r²SCAN+D3(BJ)-ATM gives a neutral Sc vacancy (V(Sc)) (site 2 of 3) in Sc3InGaN5 in R3m, rhombohedral (40-site supercell) a calculated widest band gap in the vicinity of the Fermi level of 1.481 eV and a calculated ε(lowest unoccupied) − ε(highest occupied) of 0.000 eV.
HSEsol gives the (001) surface plane of Sr2IrN2 in I4/mmm, tetragonal (thickness t = 18.6 Å) a density of electronic states g(E) within roughly 0.2 eV on either side of the Fermi level of 0.587 states/eV per atom.
PBEsol+SOC predicts that Na2FeBr4 in Cmmm, orthorhombic has a maximum site-projected spin moment of 3.488 μ_B and a maximum magnitude of the site-projected orbital moment of 0.141 μ_B.
PBEsol predicts that a La dopant on a Ba site (La(Ba)) (18-fold site) in Ba3Ga5 in P63/mmc, hexagonal (1-in-12 replacement) has a density of electronic states g(E) within roughly 0.4 eV on either side of the Fermi level of 0.470 states/eV per atom.
HSE06 predicts that a Ge dopant on a Si site (Ge(Si)) in Co3Si in Fm-3m, cubic (1-in-8 replacement) (remark: doubtful: the cell isn't fully relaxed) has a density of electronic states g(E) within roughly 0.4 eV on either side of the Fermi level of 0.332 states/eV per atom, a spin polarisation in the vicinity of the Fermi level of -26.14 %, a net magnetic moment of the simulation cell (spin only) of 36.61 μ_B and a maximum site-projected spin moment of 2.290 μ_B.
PBEsol predicts that AgCu2 in P3112, trigonal has a lowest zone-centre optic mode frequency (negative when imaginary) of 72.29 cm^-1.
vdW-DF3-opt1 gives a S dopant on a N site (S(N)) (site 1 of 5) in InAl5N5As in P3m1, trigonal (1-in-15 replacement) a density of electronic states g(E) within roughly 0.4 eV on either side of the Fermi level of 0.134 states/eV per atom.
r²SCAN+SOC gives the (110) surface of V2WRh in P4/mmm (6.4 Å film) a work function of 4.68 eV.
optB88-vdW gives Pd substituting for Pt (next to 10 Pt and 2 Sc) in ScPt7 in Fm-3m (1 in 28) a density of electronic states g(E) within roughly 0.4 eV on either side of the Fermi level of 0.954 states/eV per atom.
HSE06 gives the (11-20) surface plane of MgTi5 in P-6m2, hexagonal (thickness t = 8.8 Å) a work function of 3.40 eV.
optB88-vdW predicts that Ta3MoS6Se2 in Imm2, orthorhombic has a density of electronic states g(E) within roughly 0.4 eV on either side of the Fermi level of 0.546 states/eV per atom.
r2SCAN predicts that In4GaP2Sb3 in C2, monoclinic has a ρ_calc of 5.306 g/cc, a ⟨dNN⟩ of 2.663 angstrom and a mean nearest-neighbour (NN) distance of gallium for a coordination number of 4 of 2.582 angstrom.